Simulation summary

At the r²SCAN+rVV10 level, AgWS2I (P2/c) shows a density of 6.72 g/cm³, an energy above competing phases of 20 meV/atom and a cohesive energy of 4.47 eV/atom.